We ran PET-OMAD-S (machine-learned potential) on ZrMoN$_2$ (P4/mmm) and found that its formation energy from the elements is -1.1 eV atom⁻¹.
We ran SevenNet-0 (machine-learned potential) on CdTiO$_2$S (P4/mmm) and found that its formation energy from the elements is -1.7 eV atom⁻¹.
We ran r2SCAN+D3(BJ) on In4SeS3 (P-6m2) and found that its formation energy from the elements is -0.7 eV atom⁻¹.
When Hf$_2$TiNb$_2$N$_5$ (Immm) is calculated with LAK (remark: doubtful: it includes the strain energy of another functional's geometry), the formation energy from the elements is -1.5 eV atom⁻¹.
When InLiO (P4/mmm) is calculated with SevenNet-l3i5 (machine-learned potential), the formation energy from the elements is -1.1 eV atom⁻¹.
When MoRu (P-3m1) is calculated with PET-OMat-S (machine-learned potential), the formation energy from the elements is 0.1 eV atom⁻¹.
When MgCdZn2S4 (Pm) is calculated with revPBE+D3(BJ) (remark: doubtful: it includes the strain energy of another functional's geometry), the formation energy from the elements is -1.0 eV atom⁻¹.
We ran DFT-PBEsol on BaW$_6$O$_{18}$ (P6mm) and found that its formation energy from the elements is -2.3 eV atom⁻¹.
When PbCaTi$_2$O$_6$ (P4/mmm) is calculated with DFT-PBE, the formation energy from the elements is -2.7 eV atom⁻¹.
When ZrGe2SiO8 (C2/m) is calculated with vdW-DF2 (remark: doubtful: it includes the strain energy of another functional's geometry), the formation energy from the elements is -2.2 eV atom⁻¹.
When CdSn$_3$O$_4$ (P4mm) is calculated with PBE+D3(BJ), the formation energy from the elements is -1.2 eV atom⁻¹.
When ZnO (P63mc) is measured, the formation enthalpy is -83.17 kcal/mol (wurtzite). We ran DFT (LDA) on ZnO and found that its formation energy from the elements is -1.8 eV atom⁻¹.